gas-phase dissociation Ni(allyl)⁻ → Ni⁻ + allyl
functional: ωB97M-V//ωB97X-D3(BJ)
remark: not checked against measurements
energy change on dissociation at 0 K: 1.51 eV